First-principles data

[r2SCAN on HSE06 geometries] 3C-SiC (space group F-43m), Pt on Si's site, 3C polytype, charge -1, spin 3/2, about Td symmetry, nucleus: C with 4 Si at 1.87 to 1.90 Å, 4.77 Å from the atom with the most spin, mean of 12 alike: ∫(ρ↑ − ρ↓) dV over the atom's Voronoi cell = 0.026 electrons
[r2SCAN+rVV10] pristine Rh(111) slab, band of the bend of CH bonded to two C and Ru (the 5th highest in wavenumber of 6 such; 2 modes per cell) at the reacting site after the step RuCp2 → Ru(C5H5)* + C5H5*, supercell cross-section 1.0 nm² (remark: not checked against measurements; the product may have lower forms): absolute IR intensity A per cell (E-field perpendicular to the surface) = 0.4 km/mol